rhombohedral Ru2CoAl4 (space group No. 166), -2% uniaxial strain along [11-20]
functional: PET-OMat-S (machine-learned potential)
energy relative to the unstrained cell: 2.946 meV/atom
uniaxial stress, positive in tension: -3.130 GPa

trigonal InAuNiSn (space group No. 156)
functional: DFT (LDA)
volume: 19 Å³/atom

orthorhombic ordered Hf0.5Ti0.5B2 (space group No. 47)
functional: WC
volume: 9 Å³/atom

Al5P3Sb2 (space group I-4m2)
functional: DFT-PBEsol
remark: doubtful
static dielectric constant: 12